Simulation summary

## one S_Ti substitutional defect at 0.2 Å depth under the TiN(100) surface, S shifts off the site during geometry optimization
BEEF-vdW on rescaled rev-vdW-DF2 geometries results
remark: the same calculation in rev-vdW-DF2 missed its lab check on pure metals; run without spin, though it may be magnetic; metastable, as the impurity lies over 1 eV lower away from the site
substitution energy of S for Ti (S referenced to gas-phase H2S minus H2, Ti to solid Ti): 4.53 eV
E_seg (vs. equivalent site 4.2 Å deep, negative when this site is preferred): -2.88 eV

## NbAs (niobium arsenide) (I4_1md), free-standing (112) slab, 1.13 nm thick,, asymmetric slab of 10 atomic layers, ordered Cl adlayer of 3.2 atoms/nm² on the Nb-terminated top surface, T = 300 K, transport along [11-1]
RPBE on rescaled r2SCAN geometries results
remark: not checked against measurements; functionals differ widely on its moments; another spin state competes
conductance per unit width in the ballistic limit (Fermi energy shifted by -0.2 eV): 1.75 G₀/nm
conductance per unit width in the ballistic limit (Fermi energy shifted by -0.1 eV): 2.65 G₀/nm
conductance per unit width in the ballistic limit (Fermi energy shifted by +0.1 eV): 2.32 G₀/nm
conductance per unit width in the ballistic limit (Fermi energy shifted by +0.2 eV): 2.92 G₀/nm

## monoclinic zirconia, germanium-for-zirconium substitution next to a niobium-for-zirconium substitution, charge +1, atom: Nb with 7 O at 1.92 to 2.32 Å, part of the defect
r2SCAN ΔSCF results
remark: such values missed their lab check, which had only other elements
Nb 3d core-level shift with respect to Nb_Zr in the +1 charge state: -0.23 eV
Nb 3d initial-state CLS vs. Nb_Zr (q = +1): -0.25 eV
Nb 3d XPS shift due to final-state effects (referenced to niobium substituting for zirconium in the +1 charge state): 0.02 eV

## thermal ALD of CuAl2 on Al/Cu-terminated θ-CuAl2(101) from [Cu(iPr-amd)]2, then Al(CH3CH(CH2)CH3)3, doses: 10 Pa for 2 s then 100 Pa for 10 s, with 5 s purges, iPr-amd: N,N'-diisopropylacetamidinate
a mean-field microkinetic model on optB88-vdW//rev-vdW-DF2 (worse than guessing on published processes) results
remark: this model missed its lab check; growth from the precursor alone may be false; the precursor already loosens a ligand as it lands; the model has no sink for the precursor's carbon, so any that stays limits growth; saturation is unsure, as dense layers rebuild the surface; no growth of CuAl2, with solid AlN favoured; that may be false, as this functional puts deposition too far uphill; the co-reactant alone keeps depositing its own metal
net Al gain per ALD cycle at a substrate temperature of 100 °C: 0.00 atoms/nm²
net Cu gain per ALD cycle at a substrate temperature of 100 °C: 0.049 atoms/nm²

## Si32C16O48H32 model of organosilicate glass (SiCOH) in which one bridge in four is CH2, reaction Si-C + H2S → Si-SH + H-C of one molecule with one Si-C bond, minimum over the sampled bonds of this type
rev-vdW-DF2 on r2SCAN+rVV10 geometries results
remark: the same calculation in r2SCAN+rVV10 missed its lab check on reaction energies; the glass is a bond-switching model
E(product) − E(empty glass) − E(free molecule): -0.62 eV

## the reaction N2H4* → 2 NH2* on Mo(321) precovered with 6.3 I per nm², 1.11 nm² cell
RPBE//rev-vdW-DF2 results
remark: not checked against measurements
energy change of the surface reaction, each species adsorbed on its own: -2.61 eV

## Os2Al3 (I4/mmm), isolated [110] wire in vacuum, 0.44 nm in diameter,, modeled as a periodic Al3Os2 cell of 5 atoms
r²SCAN results
remark: not checked against measurements; partly reconstructed from the ideal cut; magnetic here, unlike the bulk, perhaps spuriously
excess energy with respect to bulk at 0 K: 2.016 eV atom⁻¹
energy relative to bulk, normalised to the nominal surface area (T = 0 K): 2.63 J m⁻²

## shorted capacitor of wurtzite Al0.67Sc0.33N (0001) on Pt(111) and under Nb-ended NbN(111), 8 cation planes thick, ordered alloy with zigzag chains of the rarer cation, fcc Pt and rock-salt NbN strained to fit the film, abrupt single-domain model, at the bottom electrode
TASK on r2SCAN+rVV10 geometries results
remark: the same calculation in r2SCAN+rVV10 missed its lab check; the top electrode is strained by up to 5.0%; a band edge is near the Fermi level in r2SCAN+rVV10, so carriers may spill into the film; includes any change in the interface's bonding
ΔΦ_B for electrons (P away from electrode − P toward electrode): -0.69 eV

## the gas-phase reaction WF6 + SiCl(OSiH3)3 → WClF5 + SiF(OSiH3)3, second reactant: a molecular model of a chloride; surface modeled: silica
transition-state theory with Eckart tunneling on r2SCAN-D4//ωB97X-D3(BJ) results
remark: not checked against measurements
log10 of the bimolecular rate constant in cm³/(molecule·s) at 100 °C (high-pressure limit): -32.8
log10 of the bimolecular rate constant in cm³/(molecule·s) at 200 °C (high-pressure limit): -29.2
log10 of the bimolecular rate constant in cm³/(molecule·s) at 300 °C (high-pressure limit): -26.9
log10 of the bimolecular rate constant in cm³/(molecule·s) at 400 °C (high-pressure limit): -25.2

## TaN (tantalum nitride) (P-6m2), vacancy-mediated indium diffusion, N-site species + V_N pair, chemical-potential range cut off by elemental precipitation or spontaneous vacancies, stability against other compounds not imposed
PBEsol on r2SCAN geometries results
remark: the same calculation in r2SCAN missed its lab check; may not be converged with the cell's size; a structure wasn't relaxed in its final electronic state; diffusion in real samples may be far faster
activation energy of diffusion with equilibrium vacancies, Ta-rich: 5.34 eV
activation energy of diffusion with equilibrium vacancies, N-rich: 8.00 eV

## SiO2-covered Si(001) (model #2), Si atom (bonded to 2 O at 1.61 to 1.62 Å, 1 Cl at 2.04 Å and 1 Si at 2.36 Å; bonded to the added Cl; 0.8 Å into the Si from the interface) at a regular Si-Si bond with added Cl (charge 0; spin moment 1 μB; 1.0 Å into the Si from the interface) in a stack
PBEsol ΔSCF on HSE06 geometries results
remark: atoms' shifts narrowly missed their lab check; one small model of the interface; the mean of any spin-split line; the named bond stays whole, and another breaks; the frozen core made Si's shifts 12% too large in test molecules
binding-energy shift of the Si 2p photoemission line from its mean position in the defect-free Si interior: 2.19 eV

## the aqueous oxidation of the In-P bond of In(OH)2(H2O)-PH2 (a cluster model of InP) by H2O2, 3 further explicit waters, etchant at 1 mol/L, multistep oxidation
ωB97M-V/SMD//B3LYP-D4 results
remark: this method missed its lab check; includes the metal's uptake of water; the metal may hold too few waters
electronic energy of transition state 4 (2 H transfers) vs. separated reactants: -343.9 kJ mol⁻¹
electronic energy of the fifth transition state (In–P bond breaking) relative to the isolated reactants: -362.5 kJ mol⁻¹

## bare GaAs(110) surface, reaction Ti(NMe2)4 → Ti(NMe2)3* + NMe2* (dissociative adsorption), in-plane supercell area 1.35 nm²
RPBE//r2SCAN+rVV10 results
remark: r2SCAN+rVV10 missed its lab check on barriers; a higher saddle may lie on the way; the saddle covers only a later part of the step; the saddle covers only part of the step; the saddle may be that of another motion
backward reaction barrier: 0.03 eV

## pristine anatase TiO2(101), N atom (bonded to 2 C and Si, and to Ti of the surface; one of 2 alike) of intact adsorbed SiH(NMe2)3, coverage 0.86 × 10¹⁴ cm⁻²
r2SCAN on r2SCAN+rVV10 geometries results
remark: at best metastable, as a reacted form is lower
Bader effective charge of nitrogen in the ground state: -1.47 e
Bader charge of N with the core hole (hole charge included): -1.31 e
core-hole-induced increase in the adsorbate's Bader electron count (overestimates CT): 0.18

## monoclinic hafnium oxide, magnesium-for-hafnium substitution next to a tungsten-for-hafnium substitution, charge -2, spin 1, about C1 symmetry, nucleus: O with 2 Hf at 2.04 to 2.09 Å and 1 W at 2.06 Å, 2.06 Å from the atom with the most spin
HSE results
isotropic ¹⁷O hyperfine constant A_iso: 2.37 MHz
¹⁷O dipolar hyperfine coupling T (A∥ = a_iso + 2T): -2.81 MHz
¹⁷O quadrupolar coupling constant C_Q: -2.85 MHz
EFG asymmetry parameter η: 0.40
net unpaired spin inside the atomic Voronoi polyhedron: 0.082 electrons
spin-up minus spin-down s occupation in the atom's PAW sphere: -0.001 electrons

## wurtzite zinc oxide (P6_3mc), copper-for-zinc substitution next to a sulfur-for-oxygen substitution, charge +2, spin 1/2, about C1 symmetry, nucleus: Zn with 4 O at 1.91 to 2.03 Å and 1 Cu at 2.59 Å, 2.59 Å from the atom with the most spin
HSE results
remark: the sign means little, as η is near 1
⁶⁷Zn electric quadrupole coupling e²qQ/h: 15.7 MHz
EFG asymmetry parameter η: 0.98